First-principles data

ωB97X-D3(BJ) predicts that the reactant complex of the gas-phase oxidative addition RhCp(CO) + HI → RhHCpI(CO) (S = 0) has an entropy relative to the separated reactants at 298 K and 1 bar of -137.9 J/(mol K) and a total Hirshfeld charge of the reactant 1 fragment of -0.16 e. ωB97X-D3(BJ) predicts that the post-reaction complex of the abstraction TaCl5 + CH3 → TaCl4 + CH3Cl in the gas phase (doublet state) has an entropy relative to the separated reactants at 298 K and 1 bar of -118.1 J/(mol K), a total Hirshfeld charge of the reactant 1 fragment of -0.15 e and a net spin population (α − β) on the first reactant moiety of 0.99. ωB97X-D3(BJ) predicts that the reactant complex (RC) of the protolysis In(CH3)3(g) + HCOOH(g) → In(HCOO)(CH3)2(g) + CH4(g) (S = 0) has an entropy relative to the separated reactants at 298 K and 1 bar of -159.9 J/(mol K) and a total Hirshfeld charge of the reactant 1 fragment of -0.12 e. ωB97X-D3(BJ) gives the reactant-side complex (gas-phase ligand exchange, TaBr5 + AlI3 → TaBr4I + AlBrI2) (S = 0) an entropy relative to the separated reactants at 298 K and 1 bar of -169.2 J/(mol K) and a total Hirshfeld charge of the reactant 1 fragment of 0.34 e. ωB97X-D3(BJ) gives the reactant complex of the gas-phase protolysis MoO2I2 + N2H4 → MoO2(NH2NH)I + HI (singlet) an entropy relative to the separated reactants at 298 K and 1 bar of -161.4 J/(mol K) and a total Hirshfeld charge of the reactant 1 fragment of -0.24 e. ωB97X-D3(BJ) gives the reactant complex of the gas-phase oxidative addition Co(CO)3 + H2O → CoH(OH)(CO)3 (doublet) an entropy relative to the separated reactants at 298 K and 1 bar of -119.4 J/(mol K), a total Hirshfeld charge of the reactant 1 fragment of -0.21 e and a net spin population (α − β) on the first reactant moiety of 0.98. ωB97X-D3(BJ) gives an intermediate of the gas-phase ligand exchange Cu(P(CH3)3)(acac) + AlH3 → CuH(P(CH3)3) + AlH2(acac) (singlet, with both the old and the new bonds; acac: acetylacetonate) an entropy relative to the separated reactants at 298 K and 1 bar of -168.3 J/(mol K), a r(Cu–Al) for the extra bond linking the two reactants of 2.56 angstrom, a Mayer bond order of the additional Cu–Al bond between the two reactants of 0.25 and a total Hirshfeld charge of the reactant 1 fragment of 0.28 e. ωB97X-D3(BJ) gives the post-reaction complex of the ligand exchange WF6 + Al(CH3)2Cl → WClF5 + Al(CH3)2F in the gas phase (S = 0) an entropy relative to the separated reactants at 298 K and 1 bar of -169.5 J/(mol K), a r(F–Al) for the extra bond linking the two reactants of 1.83 angstrom, a Mayer bond order of the additional F–Al bond between the two reactants of 0.55 and a total Hirshfeld charge of the reactant 1 fragment of -0.10 e.